HSEsol predicts that the (11-20) facet of InNb4C2P in P-6m2 (8.0 Å film) has a WF of 3.83 eV.